Computed values

dimerized Si(100)-(2×1) with one terminal Si-F bond per dimer atom, etch step (*Si)2(*SiF)Si• + NF3(g) → (*Si)2(*SiF)SiF + NF2(g) (the dangling bond taking F from NF3), A_cell = 1.18 nm² by rev-vdW-DF2//r2SCAN+rVV10 (remark: not checked against measurements) -> adsorption energy before reaction (negative if bound) -0.19 eV, reaction energy (from the separated reactants to the separated products) -2.91 eV, reaction energy (from the separated reactants to the adsorbed products, before desorption) -3.03 eV, desorption energy of the gaseous product 0.12 eV
hydroxylated monoclinic ZrO2(-111) with 4.5 bridging OH nm⁻², reaction C5H7O2* + H* → Hacac at a full inhibitor layer of acetylacetone (enol) (bound by Hacac + OH* → C5H7O2* + H2O; 3.0 per nm²), in-plane cell area 1.33 nm² by transition-state theory on r2SCAN+rVV10 (remark: this method missed its lab check on layers' densities and losses; a higher saddle may lie on the way; from a constrained structure, not a true saddle; with estimated vibrations) -> Arrhenius activation energy of the forward reaction (250 °C) 2.93 eV, log10 of the prefactor of the forward reaction in s⁻¹ (250 °C) 13.5, log10 of the rate constant of the forward reaction in s⁻¹ (250 °C) -14.8
wurtzite AlN with Zn on 16.7% of the cation sites and Ti on 16.7% of the cation sites, (0001) film at +3% biaxial strain, one quasi-random Al32Zn8Ti8N48 cell, single domain by DFT-r2SCAN (remark: not checked against measurements) -> piezoelectric constant e33 2.48 C/m², piezoelectric constant e31 -0.28 C/m², piezoelectric constant e15 -0.04 C/m², piezoelectric constant e31,f of a clamped film -1.59 C/m²
chlorinated rutile TiO2(110), with 2.6 terminal Cl and 2.6 bridging Cl per nm², etch step *TiCl2 + *O + HF(g) + H2O(g) → *TiCl2-F + *O-H + H2O(g) (HF splitting its H-F bond over TiCl2 and O, with H2O as the proton's relay), at a site where one Ti atom starts bonded to O at 1.83, O at 1.84, O at 1.96, O at 2.01, Cl at 2.47, Cl at 2.50 Å, 1.15 nm² cell by ωB97M-V//r2SCAN+rVV10 (remark: not checked against measurements; a barrierless path may exist; a higher saddle may lie on the way; includes the strain of a crowded layer; other bonds change too; sensitive to the slab's thickness; the barrier may be largely the molecule's release from another site; the saddle covers only a later part of the step) -> overall barrier (largest rise from any state to a later one, desorption included) 1.64 eV
reaction Ir(acac)3(g) + 9/2 H2(g) → Ir(s) + 3 CH3CHCH2(g) + 3 CH2CO(g) + 3 H2O(g), acac: acetylacetonate by ωB97M-V with measured sublimation enthalpies (remark: this method missed its lab check) -> reaction enthalpy at 298 K 2.46 eV
hydrogenated amorphous silicon nitride (SiN:H) with 20% H (modelled as Si44N62H26), one CO2 molecule by r2SCAN on r2SCAN+rVV10 geometries (remark: not checked against measurements; the glass is a bond-switching model; for the intact gas, which may also react with the glass) -> solution energy at the lowest site (from the free gas, negative if bound, median over 5 cells) 0.17 eV
the gas-phase dissociative ionization e⁻ + TaCl3Br → TaCl2Br + Cl⁺ + 2 e⁻ by ωB97M-V//ωB97X-D3(BJ) (remark: not checked against measurements; a ground state's spin is unsure) -> thermochemical threshold energy at 0 K 17.43 eV
amorphous Si3N4 with 4.3 NH2 and 4.3 NH per nm², methoxo(methyl)bis(methylcyclopentadienyl)hafnium adsorbed on a full inhibitor layer of acetic acid (bound by AcOH + NH2* → C2H3O2* + NH3; 4.3 per nm²), 1.16 nm² cell by transition-state theory on ωB97M-V//r2SCAN+rVV10 (remark: not checked against measurements; one patch of a glass that a learned potential made; the slab has a lower form; with estimated vibrations) -> Arrhenius activation energy of molecular desorption (250 °C) 0.87 eV, log10 of the rate constant of molecular desorption in s⁻¹ (150 °C) 8.3, log10 of the rate constant of molecular desorption in s⁻¹ (250 °C) 10.4, log10 of the rate constant of molecular desorption in s⁻¹ (350 °C) 11.7
a-Y2O3 on a-SiO2, O atom (bonded to 4 Y at 2.26 to 2.38 Å; 5.4 Å into the amorphous Y2O3 from the interface) in a stack by r2SCAN ΔSCF on HSE06 geometries (remark: atoms' shifts narrowly missed their lab check; one small model of the interface) -> core-level O 1s binding-energy shift (relative to the mean line inside the amorphous Y2O3) 0.07 eV
SiO2/Si(110) interface, Si dangling bond (backed by three Si, a centre of the Pb family) (charge 0; spin moment 1 μB; 0.8 Å into the Si from the interface; nearest its centre are Si at 0.0 Å, Si at 2.3 Å and Si at 2.3 Å) in a stack by PBEsol on HSE06 geometries (remark: atoms' shifts narrowly missed their lab check; one small model of the interface) -> initial-state Si 2p binding-energy shift caused by the defect (one atom 0.0 Å from the defect's centre) 0.26 eV, initial-state Si 2p binding-energy shift caused by the defect (mean over 3 atoms 2.3 Å from the defect's centre) 0.04 eV, initial-state O 1s binding-energy shift caused by the defect (mean over 2 atoms 3.3 Å from the defect's centre) -0.01 eV, initial-state O 1s binding-energy shift caused by the defect (one atom 3.4 Å from the defect's centre) 0.00 eV, initial-state O 1s binding-energy shift caused by the defect (one atom 3.5 Å from the defect's centre) 0.03 eV, initial-state O 1s binding-energy shift caused by the defect (one atom 3.6 Å from the defect's centre) 0.02 eV
CH4 adsorbed on the nitrogen-terminated (10-11) face of epsilon-phase TaN by rev-vdW-DF2 (remark: this method missed its lab check on binding energies) -> harmonic free energy of adsorption at 10 Pa (200 °C) 0.55 eV, harmonic free energy of adsorption at 10 Pa (300 °C) 0.74 eV, harmonic free energy of adsorption at 10 Pa (400 °C) 0.94 eV
C–H bond scission of adsorbed CH to C* and H* on Ru(0001) by rev-vdW-DF2 -> C-H distance in the transition state (breaking bond) 1.62 Å, magnitude of the transition state's imaginary frequency (rigid slab) 885 cm-1, net Bader charge on the adsorbate in the transition state -0.60 e, zero-point correction to the forward barrier -0.12 eV
prereaction complex for gas-phase formation of Sc(HCOO)Br2 and HBr from ScBr3 and HCOOH by protonolysis, in the singlet electronic state by ωB97X-D3(BJ) -> H-Br distance (bond that the reaction forms) 2.21 Å, H-Br Mayer bond order (bond that the reaction forms) 0.17
amorphous In-Ga-Zn oxide (In:Ga:Zn = 10:1:1), Ga atom (bonded to 4 O at 1.83 to 1.89 Å), defect-free, quenched sample 3 by LAK on r2SCAN geometries (remark: such values missed their lab check; a learned potential made the glass; the sign means little, as η is near 1) -> quadrupole coupling C_Q of ⁷¹Ga 8.5 MHz
decomposition TiHBr3* → TiBr3* + H* over Al-terminated γ-TiAl(110) by harmonic transition-state theory on optB88-vdW//rev-vdW-DF2 (remark: the same calculation in rev-vdW-DF2 missed its lab check on barriers) -> log10 of the forward rate constant in s⁻¹ (200 °C) 8.4, log10 of the forward rate constant in s⁻¹ (300 °C) 9.2, log10 of the forward rate constant in s⁻¹ (400 °C) 9.8, log10 of the backward rate constant in s⁻¹ (300 °C, per site at unit coverages) 8.5
polar Pca2₁ phase of Hf0.5Zr0.5O2 with 9.38 cat.% Ca and compensating vacancies on 4.69% of O sites, fully relaxed, one Zr15Hf14Ca3O61 SQS, uniform shift-across (SA) switching path through Pbcm, O passing through the cation planes by DFT-PBEsol (remark: the same calculation in r2SCAN+rVV10 missed its lab check; a more distorted form of the stress-free polar phase is lower; real films switch at far lower fields) -> intrinsic coercive field from the path's steepest slope (forward) 22.5 MV/cm, intrinsic coercive field from the path's steepest slope (backward) 18.8 MV/cm